First-principles data

PW6B95-D3(BJ)//ωB97X-D3(BJ) run on protolytic elimination of C2H6 from Ga(C2H5)F2 + HF to form GaF3 in the gas phase (remark: the same calculation in ωB97M-V missed its lab check on activation energies) finished: activation enthalpy at 298 K relative to the separated reactants on the singlet surface = 49.5 kJ mol⁻¹
r2SCAN+rVV10 run on (10-10)-oriented AlN whose outermost Al atoms each carry one NH2 and whose outermost N atoms each carry one H, C atom (bonded to 3 H and Al; C-Al 2.00 Å; one of 2 alike) of intact adsorbed AlMe3, adsorbate coverage of 1.08 per nm² finished: shortest C–H bond length = 1.09 Å, longest C–H bond length = 1.10 Å, height relative to the topmost heavy atom of the surface before adsorption = 1.7 Å
r2SCAN+rVV10 run on Si(100)-(2×1), with one Br on each dimer atom, etch step (*Si)2SiBr2 + HCl(g) → (*Si)SiBr2Cl + *SiH (HCl breaking the Si-Si back bond; once the site has reacted with 1 Br2), 1.18 nm² cell (remark: includes the strain of a crowded layer; its k-points omit Γ, so the gap may be too wide; one ligand starts as a bridge to another atom) finished: energy of the highest occupied state of the initial slab, referenced to vacuum = -5.82 eV, position of the slab's lowest empty level prior to reaction, with the vacuum level set to zero = -4.41 eV
RPBE ΔSCF on r2SCAN+rVV10 geometries run on bare (111)-oriented copper surface, surface Cu atom (bonded to 9 Cu, and to I of the adsorbate; level with the adsorbate-free surface's top heavy atom; one of 3 alike) beside intact adsorbed CF3I, adsorbate coverage of 1.14 per nm² (remark: its lab check passed, but had no case like this) finished: binding energy of the Cu 2p3/2 photoemission line (zero at the Fermi level, calibrated using one measured line) = 932.74 eV, copper 2p3/2 core-electron binding energy shift (ΔCEBE) from the same level in the substrate = -0.07 eV